NiCoRuHf [#216]; PBEsol; density of electronic states g(E) within roughly 0.2 eV on either side of the Fermi level: 0.775 states/eV per atom; average vF: 1.853 10⁵ m/s; spin polarisation near the Fermi level: -65.92 %; largest atomic spin magnetic moment: 1.857 μ_B
Ga2ZnIr2 [#139]; PBEsol; density of electronic states g(E) within roughly 0.2 eV on either side of the Fermi level: 0.504 states/eV per atom
ZrHfN2 [P4/mmm]; PBEsol; density of electronic states g(E) within roughly 0.2 eV on either side of the Fermi level: 0.300 states/eV per atom; average vF: 10.43 10⁵ m/s; G_VRH: 167.3 GPa; E_Hill: 417.8 GPa; elastic constant C11: 496.7 GPa; elastic constant C12: 234.8 GPa
TaRu2 [Fd-3m]; RPBE; density of electronic states g(E) within roughly 0.2 eV on either side of the Fermi level: 1.237 states/eV per atom
Ge2SbGaTe5 [#156], biaxially strained by +2% in the (0001) plane; rev-vdW-DF2 (remark: doubtful); density of electronic states g(E) within roughly 0.2 eV on either side of the Fermi level: 0.252 states/eV per atom
MoW [#10]; LDA; density of electronic states g(E) within roughly 0.2 eV on either side of the Fermi level: 0.531 states/eV per atom
Al2Sn2AgNi [#187]; PBE; density of electronic states g(E) within roughly 0.2 eV on either side of the Fermi level: 0.370 states/eV per atom
TaWSe2Te2 [#156]; MS2; density of electronic states g(E) within roughly 0.2 eV on either side of the Fermi level: 0.520 states/eV per atom
rock-salt VN [#225]; LDA; density of electronic states g(E) within roughly 0.2 eV on either side of the Fermi level: 0.781 states/eV per atom; average vF: 4.552 10⁵ m/s
Ru4NbTaTi2 [#123], biaxially strained by +2% in the (001) plane; PBEsol; density of electronic states g(E) within roughly 0.2 eV on either side of the Fermi level: 0.861 states/eV per atom; energy relative to the unstrained structure: 11.53 meV/atom; avg. in-plane stress (+ = tension): 6.440 GPa
MoW2Si6 [#12]; LDA; density of electronic states g(E) within roughly 0.2 eV on either side of the Fermi level: 0.093 states/eV per atom
Al3Hf4 [#191]; PBEsol; density of electronic states g(E) within roughly 0.2 eV on either side of the Fermi level: 0.429 states/eV per atom
Ir2GdKS6 [#123], external pressure of 4 GPa; PBE (remark: doubtful: the run may have ended in a false, metastable or unconverged electronic or spin state); density of electronic states g(E) within roughly 0.2 eV on either side of the Fermi level: 0.835 states/eV per atom; spin polarisation near the Fermi level: -3.57 %
InTe [#225], biaxially strained by -2.4% in the (001) plane; PBE+D3(BJ); density of electronic states g(E) within roughly 0.2 eV on either side of the Fermi level: 0.415 states/eV per atom; average vF: 10.24 10⁵ m/s; energy relative to the unstrained structure: 11.97 meV/atom; avg. in-plane stress (+ = tension): -2.698 GPa
Ga3AuLa [#119]; LAK; density of electronic states g(E) within roughly 0.2 eV on either side of the Fermi level: 0.233 states/eV per atom
Al3CuNiRu3 [#38], biaxially strained by -0.5% in the (001) plane; r²SCAN; density of electronic states g(E) within roughly 0.2 eV on either side of the Fermi level: 0.885 states/eV per atom